Computed values

formula; case; functional; remark; thermodynamic threshold energy at 0 K [eV]
gas-phase DEA reaction MoH2 + e⁻ → MoH + H⁻; -; PBE0-D3(BJ)//ωB97X-D3(BJ); not checked against measurements; 1.72
SiH3N⁺ (isomerized) + SiH3 + 2e⁻ channel in electron-impact ionization of gas-phase NSi2H6; parent molecule: disilylaminyl radical; PBE0-D3(BJ)//ωB97X-D3(BJ); not checked against measurements; 10.96